DFT results

According to HSE, ilmenite KSbO<sub>3</sub> has a calculated direct gap E<sub>g</sub>^dir of 4.92 eV.